Computed values

Crystal	Symmetry	Case	Theory	Remark	Result	experimental value
PbGeSSe(110) surface	No. 31	7.6 Å thick	HSE06@PBE	-	ionization energy 4.45 eV	-
HfZr3	No. 194	-	LDA	-	density of states within about 0.4 eV of the Fermi level 1.028 states/eV per atom	-
monoclinic cobalt monogermanide(100) surface	No. 12	17.0 Å thick	PBE	-	work function 4.02 eV	-
NiP2O6 (nickel(II) metaphosphate)	No. 162	(11-20) slab, 9.0 Å thick	r²SCAN	not the ground state	ionization energy 7.79 eV	-
θ-aluminium oxide(100) surface	-	5.8 Å thick	PBE0@PBE	-	calculated smallest direct gap 6.756 eV	bulk Al2O3 (hR10, R-3c): band gap 8.7 eV (ceramic, >99% purity)
GaAs	R-3m	(0001) surface, 13.3 Å film	r²SCAN	-	work function 4.13 eV	GaAs (F-43m): work function 4.7 eV (p-type)
RbKH2	R-3m	(11-20) surface, 8.3 Å film	HSE06+D3(BJ)	-	electron affinity 0.88 eV	-
polar orthorhombic hafnium dioxide	No. 29	-	r²SCAN	-	calculated band gap 4.91 eV	HfO2 (phase not stated): band gap 6.0 eV